Computed values

reaction Al(N(CH3)2)2(iPr-amd)* → Al(N(CH3)2)(iPr-amd)* + N(CH3)2* on Al/Cu-terminated η2-CuAl(001) (axes b < c < a), iPr-amd: N,N'-diisopropylacetamidinate; harmonic transition-state theory on optB88-vdW//rev-vdW-DF2 (remark: the same calculation in rev-vdW-DF2 missed its lab check on barriers); log10 of the rate constant of the forward reaction in s⁻¹ at 200 °C 8.8; log10 of the rate constant of the forward reaction in s⁻¹ at 300 °C 9.5; log10 of the rate constant of the forward reaction in s⁻¹ at 400 °C 10.0; 300 °C reverse rate constant per site at unit coverages, log10(k/s⁻¹) 7.8; log10 of the reaction probability per incident gas molecule at 300 °C 0.0
amorphous multicomponent oxide with In, Ga and Zn cations in a mole ratio of 3:1:1, O atom (of a hydroxyl; neighbours Zn at 1.91 Å (which has 5 O), In at 2.15 Å (6 O), In at 2.59 Å (6 O); H at 0.999 Å; 1.0 Å from the defect) at interstitial H (charge -1; as a hydroxyl; nearest metals Zn at 2.3 Å, In at 2.4 Å, In at 2.5 Å, In at 3.0 Å and In at 3.2 Å); LAK ΔSCF on r2SCAN geometries (remark: a learned potential made the glass; it may ionize in a larger cell; metals trap two of the electrons, and in HSE06 such forms are almost never as stable as charge +1; without the cell's charged background, about 0.2 eV higher per unit of positive charge); ΔEB(O 1s) with respect to the pristine-film O average 0.86 eV
ClF₃ on 2×1-reconstructed Si₀.₅Ge₀.₅(100) with both atoms of each dimer capped by one Cl, intact molecule, surface coverage 0.82 nm^-2; rev-vdW-DF2//r2SCAN+rVV10 (remark: not checked against measurements; one random arrangement of the alloy; at best metastable, as a reacted form is lower in r2SCAN+rVV10); adsorption energy (negative if bound) -0.46 eV
a single B adatom on Au(111); transition-state theory on RPBE with r2SCAN+rVV10's prefactor (remark: the same calculation in r2SCAN+rVV10 missed its lab check on barriers; only a scale, as the barrier is under 3 kT); hopping rate per path in the easiest direction at 100 °C 1.2e+12 s⁻¹; hopping rate per path in the easiest direction at 250 °C 2.6e+12 s⁻¹; hopping rate per path in the easiest direction at 400 °C 4e+12 s⁻¹
α-quartz silicon dioxide (P3₂21), nearest-neighbor Ga_Si–Mg_Si pair, charge 0, spin 1/2, about C1 symmetry, nucleus: Mg with 4 O at 1.83 to 2.27 Å, part of the defect, 2.13 Å from the atom with the most spin; PBEsol on HSE06 geometries; ²⁵Mg nuclear quadrupole coupling constant -22.9 MHz; local spin population from Voronoi analysis -0.002 electrons
adsorbed Ti monomer on Cu(110) stretched biaxially by 3%; RPBE (remark: not checked against measurements; the adatom is metastable, as it's lower once it enters or rearranges the surface); hopping diffusion barrier E_hop along the lowest-barrier direction 0.149 eV; hopping diffusion barrier along the second easiest direction 1.325 eV; adatom–substrate atom exchange barrier 0.169 eV
cubic Sc2O3 (Ia-3), Zr on Sc's site, charge -1, on the Sc site with 6 O at 2.08 to 2.16 Å, atom: Zr with 6 O at 2.07 to 2.35 Å, part of the defect; r2SCAN ΔSCF (remark: such values missed their lab check, which had only other elements); Zr 3d core-level shift with respect to Zr_Sc in the +1 charge state -1.92 eV; Zr 3d initial-state CLS vs. Zr_Sc (q = +1) -1.17 eV; core-hole screening contribution to the Zr 3d binding-energy shift with respect to substitutional Zr_Sc with charge +1 -0.75 eV
fluorinated α-phase Al₂O₃(11̄02), 8.2 terminal and 8.2 bridging fluorine atoms per square nanometre, recoil ejection of AlF3 from the surface, single trajectory, E_recoil = 9.952 eV, AlF₃ with its bridging ligands kicked collectively along the outward normal, 3 Al–O + 4 F–Al bonds to the surface, Al depth 1.57 Å below the top atom, cell area 1.22 nm², 0 K; r2SCAN molecular dynamics (remark: may be off, as the trajectory didn't conserve energy well); net restoring force F acting on the recoiling AlF₃ at 12.6 fs 6.26 eV/Å; net restoring force F acting on the recoiling AlF₃ at 24.73 fs 5.36 eV/Å; net restoring force F acting on the recoiling AlF₃ at 42.53 fs 2.42 eV/Å; net restoring force F acting on the recoiling AlF₃ at 62.77 fs 1.87 eV/Å; net restoring force F acting on the recoiling AlF₃ at 89.35 fs 1.05 eV/Å; net restoring force F acting on the recoiling AlF₃ at 121.43 fs 0.43 eV/Å
amorphous indium-gallium oxide (3:1 In:Ga), O atom (neighbours Ga at 1.91 Å (which has 4 O), Ga at 2.06 Å (5 O), In at 2.24 Å (6 O), In at 2.30 Å (5 O); 2.44 Å from the defect) at an O vacancy (charge 0; the missing O was bonded to 2 In and 1 Ga; nearest metals In at 1.9 Å, In at 2.1 Å, Ga at 2.1 Å, In at 3.4 Å and In at 3.5 Å); HSE06 on r2SCAN geometries (remark: such values missed their lab check; a learned potential made the glass; it may ionize in a larger cell); ¹⁷O quadrupolar coupling constant C_Q -1.73 MHz; EFG asymmetry parameter η 0.16
hexagonal VSi₂ (vanadium disilicide) (P6₂22), C40-type structure, fully relaxed shear deformation in the (112̄1)[1̄21̄3̄] system; r2SCAN; length of the most stretched V–Si bond at 0% shear strain 2.600 Å; length of the most stretched V–Si bond at 1.4% shear strain 2.615 Å; length of the most stretched V–Si bond at 3.5% shear strain 2.640 Å; length of the most stretched V–Si bond at 7% shear strain 2.688 Å; length of the most stretched V–Si bond at 10.5% shear strain 2.743 Å; length of the most stretched V–Si bond at 14% shear strain 2.809 Å
NiCl adsorbate on the NiSi(111) slab with mixed Ni–Si termination and a pre-existing adlayer of 3.5 N(CH₃)₂ units per nm², in-plane cell area 1.16 nm²; RPBE//rev-vdW-DF2 (remark: the same calculation in rev-vdW-DF2 missed its lab check on clean surfaces); formation energy referenced to solid Ni and gas-phase HCl and H₂ -1.05 eV; weakening of adsorption relative to the clean surface (positive if weaker) 0.57 eV
W–O bond-breaking step in the wet etching of WO₃ (modeled by the WO₂(OH)-OWO₂OH cluster) by CH3COOH(aq), with 3 extra explicit water molecules and 1 M etchant, route where the new group first attaches to the metal; r2SCAN-D4/SMD//B3LYP-D4 (remark: this method missed its lab check; includes the metal's uptake of water; the metal may hold too few waters; forms with a further bridge, which can be much lower, were left out); ΔG‡(TS1) vs. separated reactants (W–O formation, 25 °C) -29.9 kJ mol⁻¹; Gibbs free energy of the first intermediate (bond intact, new non-water ligand on the metal) relative to the separated reactants at 25 °C -48.2 kJ mol⁻¹; Gibbs free energy of the second transition state (H transfer) relative to the separated reactants at 25 °C -32.6 kJ mol⁻¹; ΔG(IM2) relative to isolated reactants (bond unbroken, new metal-bound group other than H₂O, T = 25 °C) -29.7 kJ mol⁻¹; Gibbs free energy of TS3 (W-O bond cleavage) relative to the separated reactants at 25 °C -7.5 kJ mol⁻¹
the reaction HCOOH* → HCO* + OH* on Mo(321) precovered with 7.2 Cl per nm², 1.11 nm² cell; r2SCAN+rVV10//rev-vdW-DF2 (remark: the same calculation in rev-vdW-DF2 missed its lab check on clean surfaces' barriers); ETS − E(separately adsorbed products) 2.09 eV; transition-state destabilisation relative to the clean surface, both energies referenced to the gas (positive = less stable) 0.93 eV
amorphous hydrogenated carbon (a-C:H) containing 36 at.% hydrogen (C₉₆H₅₄ model), reaction C=C + NH3 → C(NH2)-CH of one molecule with one C=C bond, at one 1.36 Å bond picked for a low transition state, with the attacked C bonded to 3 C, and the double bond's other C to 3 C at angles of 117° and 124° to the bond; r2SCAN on r2SCAN+rVV10 geometries (remark: not checked against measurements; the glass is a bond-switching model); E(pre-reaction complex) − E(empty glass) − E(free molecule) 0.89 eV
reaction SiH2Cl2* → SiHCl2* + H* on Si-terminated PtSi(011) (axes b < a < c) precovered with 3.8 CH3 per nm², in-plane cell area 1.58 nm²; harmonic transition-state theory on rev-vdW-DF2 (remark: this method missed its lab check on clean surfaces' barriers); log10 of the rate constant of the forward reaction in s⁻¹ at 200 °C 9.8; log10 of the rate constant of the forward reaction in s⁻¹ at 300 °C 10.2; log10 of the rate constant of the forward reaction in s⁻¹ at 400 °C 10.5; 300 °C reverse rate constant per site at unit coverages, log10(k/s⁻¹) -0.2; decadic logarithm of the reactive sticking coefficient at 300 °C in the absence of blocking by the layer -2.1
gas-phase dissociative electron attachment e⁻ + HNsBu2 → CH3CH2CH(CH3)NHC(CH3)CH2CH3 + H⁻, parent molecule: di-sec-butylamine; CCSD(T)//ωB97X-D3(BJ) (remark: not checked against measurements); thermochemical threshold at 0 K 3.12 eV
wurtzite ZnO (P63mc), S on O's site next to a vacancy of Zn, charge +1, spin 1/2, about C1 symmetry, nucleus: Zn with 4 O at 1.94 to 1.98 Å, 3.57 Å from the atom with the most spin; DD-PBE0 on HSE06 geometries (remark: the isotropic part lacks core polarization); ⁶⁷Zn isotropic hyperfine interaction A_iso -6.32 MHz; ⁶⁷Zn anisotropic hyperfine constant b (A∥ = a + 2b) 0.93 MHz
an intermediate of the gas-phase ligand exchange Pt(CH3)3Cp + Zn(C2H5)2 → Pt(C2H5)(CH3)2Cp + Zn(C2H5)(CH3), singlet, with both the old and the new bonds; PBE0-D3(BJ)//ωB97X-D3(BJ) (remark: not checked against measurements); ΔH(298 K) relative to separated reactants 71.4 kJ mol⁻¹
Si (elemental silicon), nearest-neighbor Te_Si–V_Si pair, charge 0, spin 1, about C3v symmetry, nucleus: Te with 3 Si at 2.60 Å, part of the defect, 3.53 Å from the atom with the most spin; DD-PBE0 on HSE06 geometries (remark: the ground state is unsure; the isotropic part lacks core polarization); isotropic ¹²⁵Te hyperfine coupling a 95.1 MHz; anisotropic ¹²⁵Te hyperfine constant b (A∥ = a + 2b) -3.59 MHz
the gas-phase addition Mo((CH3)3CN)2(N(CH3)2)2 + BH3 → MoH(BH2NC(CH3)3)((CH3)3CN)(N(CH3)2)2; transition-state theory with Eckart tunneling on PBE0-D3(BJ)//ωB97X-D3(BJ) (remark: not checked against measurements; in ωB97M-V at 300 °C it's limited by collisions, so only an upper bound; overstated, as the saddle lies below the reactants; may be far slower at low pressure; the pair may be trapped as a complex); log10(k∞/cm³ molecule⁻¹ s⁻¹) at 100 °C -9.2; log10(k∞/cm³ molecule⁻¹ s⁻¹) at 200 °C -9.2; log10(k∞/cm³ molecule⁻¹ s⁻¹) at 300 °C -9.2; log10(k∞/cm³ molecule⁻¹ s⁻¹) at 400 °C -9.5
atomic boron adsorbed on the Al–Rh-terminated (110) surface of RhAl, B coverage 1.3 atoms/nm², lowest-energy site; BEEF-vdW on rescaled rev-vdW-DF2 geometries (remark: the same calculation in rev-vdW-DF2 missed its lab check on pure metals); binding energy of B to the surface with respect to gaseous BH₃ minus 3/2 H₂ (negative when exothermic) -0.09 eV
hexagonal lanthanum(III) oxide (P3̄m1), nearest-neighbor Al_La–Y_La pair, charge -1, spin 1/2, about Cs symmetry, nucleus: O with 1 Y at 2.20 Å and 3 La at 2.34 to 2.43 Å, 2.2 Å from the atom with the most spin, mean of 2 alike; PBEsol on HSE06 geometries; ¹⁷O A_iso -0.94 MHz; ¹⁷O anisotropic HFCC A_aniso (A∥ = A_iso + 2A_aniso) -3.42 MHz; quadrupolar coupling constant χ of oxygen-17 0.65 MHz; local spin population from Voronoi analysis 0.062 electrons
the aqueous cleavage of the Si-N bond of SiF3-N(SiH3)2 (a cluster model of silicon nitride) by OH⁻, 1 further explicit water, etchant at 1 mol/L, associative path; ωB97M-V/SMD//B3LYP-D4 (remark: this method missed its lab check; with so few waters the barrier may be far off; ωB97M-V's Si-N barriers are far below those from measured etch rates); gas-phase ΔEel part of the activation Gibbs energy at 25 °C 119.2 kJ mol⁻¹; solvation part of ΔG_act (continuum model, T = 25 °C) -18.0 kJ mol⁻¹; zero-point component ΔE_ZPE of the Gibbs activation energy at 25 °C -9.2 kJ mol⁻¹; ΔH_therm contribution to ΔG‡(25 °C) -3.7 kJ mol⁻¹; −TΔ‡S (25 °C) 8.0 kJ mol⁻¹
amorphous ZrO₂ film on amorphous Al₂O₃, Zr atom (bonded to 6 O at 2.00 to 2.40 Å and 1 Al at 3.20 Å; 2.0 Å from the defect's centre; 0.4 Å into the amorphous ZrO2 from the interface) at an O vacancy (charge +1; spin moment 1 μB; 0.5 Å into the amorphous Al2O3 from the interface) in a stack; HSE06 ΔSCF (remark: atoms' shifts narrowly missed their lab check; one small model of the interface; the mean of any spin-split line); Zr 3d CLS vs. the same atom with the defect absent -0.39 eV
gaseous V(NEtMe)2, name: bis(ethylmethylamido)vanadium; binary-encounter-Bethe (BEB) theory on G0W0 levels//ωB97X-D3(BJ) (remark: not checked against measurements); maximum total ionisation cross section by electron impact 28.9 Å²; peak position of the electron-impact ionization cross section 73 eV
hexagonal Hf (hafnium metal) (P6₃/mmc), dissolved Mg; RPBE on r2SCAN geometries (remark: the same calculation in r2SCAN missed its lab check on differences between solutes); equilibrium vacancy-mechanism diffusion activation energy Q, measured from its lowest-energy site 3.16 eV
rutile SnO2 (P42/mnm), W on Sn's site, charge +1, spin 1/2, about D2h symmetry, nucleus: O with 3 Sn at 2.05 to 2.06 Å, 4.98 Å from the atom with the most spin, mean of 4 alike; PBEsol on HSE06 geometries (remark: sensitive to the k-mesh); quadrupolar coupling constant χ of oxygen-17 6.51 MHz; local spin population from Voronoi analysis 0.005 electrons
hydrogen-doped TiO₂ in the anatase (I41/amd) structure (H on 3.12% of O sites, 1.8×10²¹ H atoms per cm³), neutral dopants in a periodic supercell, undoped r2SCAN lattice parameters, without SOC; r2SCAN (remark: not checked against measurements); doping-induced shift of the lowest sublevel of the split valence band edge -0.138 eV; spectral weight of the lowest VBM-derived level 7 %; energy shift upon doping of the second-lowest component of the split valence band maximum -0.081 eV; spectral weight in the next-to-lowest level arising from valence band edge splitting 76 %
ligand-exchange pathway from WBr₅ + GeH₄ to WHBr₄ + GeH₃Br in the gas phase; ωB97M-V//ωB97X-D3(BJ) (remark: not checked against measurements; strong spin-orbit coupling is left out); enthalpy barrier at 298 K with respect to the free reactants on the doublet potential energy surface 58.6 kJ mol⁻¹
amorphous HfO2 on amorphous Al2O3, O atom (bonded to 1 H at 1.02 Å and 2 Al at 1.77 to 1.83 Å; bonded to the added H; 4.1 Å into the amorphous Al2O3 from the interface) at interstitial H (charge +1; 4.9 Å into the amorphous Al2O3 from the interface) in a stack; HSE06 (remark: one small model of the interface); ground-state intrinsic atomic orbital (IAO) charge on the oxygen atom -0.81 e
OH⁻-mediated Ge–Si bond scission in the SiGe model cluster GeH₂(SiH₃)-SiH₃ in water, no added explicit waters, c(etchant) = 1 mol dm⁻³, adduct-free direct pathway; ωB97M-V/SMD//B3LYP-D4 (remark: this method missed its lab check; with so few waters the separated reactants lie too high, so the etchant seems too reactive); relative Gibbs energy of the pre-reactive complex (25 °C, separated reactants as zero) 16.3 kJ mol⁻¹; G_rel of the intermediate after bond scission and attachment of a new group to the center (25 °C, reference: separated reactants) 50.8 kJ mol⁻¹; Gibbs free energy of the second transition state (H transfer) relative to the separated reactants at 25 °C 77.8 kJ mol⁻¹; relative Gibbs energy of the post-reaction complex (25 °C, separated reactants as zero) 13.7 kJ mol⁻¹
monoclinic zirconium oxide, Sb_Zr defect, spin state with total moment 1 μB for defect charge 0 and 0 μB for defect charge -1; r2SCAN (remark: one charge is never the lowest (negative U); such barriers missed their lab check, and real ones can be far lower); classical activation energy for electron capture at charge 0, from the CC diagram 0.24 eV; electron capture barrier from Marcus theory (initial charge state 0) 0.21 eV